InP (indium monophosphide), Cu substitutional on In (CuIn), μ<sub>tot</sub>(q = 0) = 2 μB, μ<sub>tot</sub>(q = -1) = 1 μB by HISS (remark: this method missed its lab check) => (1−/0) level relative to the valence band maximum 0.28 eV, (1−/0) level's depth below the conduction band minimum 1.45 eV; vs measured: InP (F-43m): defect level above the valence band 0.06 eV (for Cu, acceptor)
reaction Ru(CH2CHCH2)2(cod)* → Ru(CH2CHCH2)(CH2CCH2)(cod)* + H* on Ru(0001) precovered with 7.5 O per nm², 1.59 nm² cell, cod: 1,5-cyclooctadiene by r2SCAN+rVV10//rev-vdW-DF2 (remark: the same calculation in rev-vdW-DF2 missed its lab check on clean surfaces' barriers; any barrier to entering the layer is left out) => apparent activation energy relative to the gas-phase reactant -0.89 eV
4H-carborundum, C-Mg pair (CSi–MgSi), 4H polytype, charge 0, spin 1, on the hexagonal site of Si and the quasi-cubic site of Si, about C1 symmetry, nucleus: Si with 4 C at 1.85 to 1.88 Å, 1.85 Å from the atom with the most spin by PBEsol on HSE06 geometries (remark: the ground state is unsure) => N↑ − N↓ in the atom's Voronoi cell 0.022 electrons
hydroxylated β-Ga<sub>2</sub>O<sub>3</sub>(010) surface with 5.8 terminal and 5.8 bridging OH groups per nm², O atom (in C4H10GaO3; bonded to C and O) of the adsorbed product of the step O-GaEt2* + O3 → O-GaEt(CH2CH2-OOOH)* (earlier: GaEt3 binds at O-H and loses Et as C2H6), θ = 0.73 nm⁻² by r2SCAN ΔSCF on r2SCAN+rVV10 geometries (remark: its lab check passed, but had no case like this; the product may have lower forms; less sure, as electrons probably drifted into a level that the hole pulls down) => O 1s core ionization energy (relative to the vacuum level of the surface with no adsorbate, calibrated using one experimental peak) 538.56 eV, XPS chemical shift of O 1s from the substrate component 2.82 eV, ΔBE_final(O 1s) vs. substrate peak 0.41 eV